First-principles data

## wurtzite-stannite copper zinc germanium sulfide (Pmn2_1), neutral missing copper atom (v_Cu), in the copper-rich limit
DFT (r2SCAN) results
E_f: 0.53 eV

## triclinic calcium iron oxide Ca2Fe3O8 (P-1), neutral missing calcium atom (v_Ca), in the calcium-rich limit
r2SCAN+U results
E_f: 9.49 eV

## antiperovskite Mn3SnN (Pm-3m), neutral Sn vacancy, Sn-rich
DFT (r2SCAN) results
remark: ends as Mn on Sn's site beside a vacancy of Mn
E_f: 1.16 eV

## T2-phase Ta5GeB2, neutral missing tantalum atom (v_Ta), Ta-rich chemical potential, lattice site 4c, frac. coords. [0, 0, 0]
DFT (r2SCAN) results
E_f: 2.85 eV

## triclinic hafnium titanate (P-1), neutral missing oxygen atom (v_O), 2i, frac. coords. 0.29 0.04 0.38, μ_O at the O-rich limit
DFT (r2SCAN) results
E_f: 5.73 eV

## hexagonal calcium palladium germanide Ca2PdGe3 (P6/mmm), neutral missing calcium atom (v_Ca), Wyckoff 1a, (x, y, z) = (0, 0, 0), Ca-rich chemical potentials
DFT (r2SCAN) results
E_f: 3.56 eV

## triclinic copper ultraphosphate (P-1), neutral missing copper atom (v_Cu), 2i, frac. coords. 0.26 0.77 0.98, μ_Cu at the Cu-rich limit
DFT (r2SCAN) results
E_f: 4.74 eV

## cubic perovskite BaFeO3, neutral missing oxygen atom (v_O), in the oxygen-rich limit
r2SCAN+U results
E_f: 0.23 eV

## orthorhombic indium gallium zinc oxide (Cmcm), neutral missing gallium atom (v_Ga), in the gallium-rich limit
DFT (r2SCAN) results
E_f: 8.37 eV

## monoclinic yttrium scandium nitride Y5ScN6 (C2/m), neutral missing yttrium atom (v_Y), Wyckoff 2a, (x, y, z) = (0, 0, 0), Y-rich chemical potentials
DFT (r2SCAN) results
E_f: 8.42 eV

## rhombohedral barium nickel oxide Ba3NiO4 (R-3), neutral missing barium atom (v_Ba), in the barium-rich limit
r2SCAN+U results
E_f: 6.47 eV

## monoclinic strontium indium tantalum oxide Sr2InTaO6 (P2_1/c), neutral missing indium atom (v_In), in the indium-rich limit
DFT (r2SCAN) results
E_f: 8.53 eV

## tetragonal copper magnesium indium sulfide CuMg2InS4 (I-42m), neutral missing sulfur atom (v_S), in the sulfur-rich limit
DFT (r2SCAN) results
E_f: 3.16 eV

## hexagonal europium palladium phosphide EuPdP (P6_3/mmc), neutral missing palladium atom (v_Pd), in the palladium-rich limit
DFT (r2SCAN) results
E_f: 1.36 eV

## monoclinic TlCuPO4 (C2/c), neutral missing thallium atom (v_Tl), in the thallium-rich limit
DFT (r2SCAN) results
E_f: 3.08 eV

## tetragonal magnesium cadmium zinc oxide Mg14CdZnO16 (P4/mmm), neutral missing oxygen atom (v_O), Wyckoff 1a, (x, y, z) = (0, 0, 0), O-rich chemical potentials
DFT (r2SCAN) results
E_f: 4.34 eV